We ran LAK on r2SCAN geometries on an O atom (bonded to 1 In and 3 Ga; 2.94 Å from the defect) at interstitial H (charge -1; as H on metal; nearest metals Ga at 1.7 Å, In at 2.3 Å, Ga at 2.5 Å, Ga at 2.6 Å and Zn at 3.1 Å) in non-crystalline InGaZnO4 formed by cooling at 270 kelvin per picosecond (remark: such values missed their lab check; a learned potential made the glass; usually not the lowest form at this charge) and found that its ¹⁷O QCC (C_Q) is 3.23 MHz.
When an O atom (bonded to 1 In and 2 Ga; 3.50 Å from the defect) at interstitial H (charge -1; as a hydroxyl; nearest metals In at 2.4 Å, In at 2.5 Å, In at 2.6 Å, Ga at 2.9 Å and In at 2.9 Å) in amorphous In-Ga oxide (In:Ga = 3:1) is calculated with r2SCAN meta-GGA (remark: such values missed their lab check; a learned potential made the glass; it may ionize in a larger cell; metals trap two of the electrons, and in HSE06 such forms are almost never as stable as charge +1), the ¹⁷O QCC (C_Q) is 5.18 MHz and the η (EFG) is 0.88.
When an O atom (bonded to 1 In, 2 Ga and 1 Zn; 3.51 Å from the defect) at an O vacancy holding two H (charge +2; as one H on metal and a hydroxyl; the missing O was bonded to 2 In and 1 Ga; nearest metals In at 2.1 Å, In at 2.4 Å, Ga at 2.4 Å, Ga at 3.2 Å and Zn at 3.5 Å) in amorphous oxide with a metal composition of In:Ga:Zn = 3:1:2 is calculated with r2SCAN meta-GGA (remark: such values missed their lab check; a learned potential made the glass), the ¹⁷O QCC (C_Q) is -2.31 MHz and the η (EFG) is 0.45.
We ran r2SCAN meta-GGA on an O atom (bonded to 2 In, 1 Ga and 1 Zn; to 1 In, 1 Ga and 1 Zn without the defect; 2.70 Å from the defect) at interstitial H (charge -1; as H on metal; nearest metals In at 1.7 Å, In at 2.0 Å, Ga at 2.6 Å, Ga at 2.7 Å and Ga at 3.5 Å) in amorphous In-Ga-Zn oxide (In:Ga:Zn = 3:2:1) (remark: such values missed their lab check; a learned potential made the glass; usually not the lowest form at this charge) and found that its ¹⁷O QCC (C_Q) is -4.00 MHz and its η (EFG) is 0.67.
We ran r2SCAN meta-GGA on an O atom (bonded to 2 In, 1 Ga and 1 Zn; 3.58 Å from the defect) at interstitial H (charge +1; as a hydroxyl; nearest metals In at 2.6 Å, In at 2.8 Å, In at 2.8 Å, In at 3.0 Å and Ga at 3.1 Å) in amorphous oxide with a metal composition of In:Ga:Zn = 2:1:1 (remark: such values missed their lab check; a learned potential made the glass) and found that its ¹⁷O QCC (C_Q) is 4.88 MHz and its η (EFG) is 0.45.
We ran r2SCAN meta-GGA on an O atom (neighbours Zn at 1.89 Å (which has 3 O), Zn at 2.05 Å (5 O), Zn at 2.06 Å (4 O), Zn at 2.15 Å (4 O); 2.86 Å from the defect) at an O vacancy (charge 0; the missing O was bonded to 4 Zn; nearest metals Zn at 1.7 Å, Zn at 1.8 Å, Zn at 2.0 Å, Zn at 2.1 Å and Zn at 2.8 Å) in amorphous In-Ga-Zn oxide (In:Ga:Zn = 1:1:4) (remark: such values missed their lab check; a learned potential made the glass) and found that its ¹⁷O QCC (C_Q) is -3.24 MHz and its η (EFG) is 0.84.
When an O atom (bonded to 3 Ga; 3.85 Å from the defect) at interstitial H (charge +1; as a hydroxyl; nearest metals Ga at 2.4 Å, Ga at 2.5 Å, Ga at 2.6 Å, Ga at 2.6 Å and Ga at 2.7 Å) in Ga2O3 in the amorphous state is calculated with LAK on r2SCAN geometries (remark: such values missed their lab check; a learned potential made the glass), the ¹⁷O QCC (C_Q) is 4.25 MHz.
We ran LAK on r2SCAN geometries on an O atom (bonded to 1 In, 1 Ga and 2 Zn; 2.53 Å from the defect) at an O vacancy (charge 0; the missing O was bonded to 1 In and 2 Ga; nearest metals Ga at 1.5 Å, Ga at 1.6 Å, In at 2.7 Å, Zn at 3.3 Å and In at 3.5 Å) in amorphous oxide with a metal composition of In:Ga:Zn = 1:3:2 (remark: such values missed their lab check; a learned potential made the glass) and found that its ¹⁷O QCC (C_Q) is 2.23 MHz.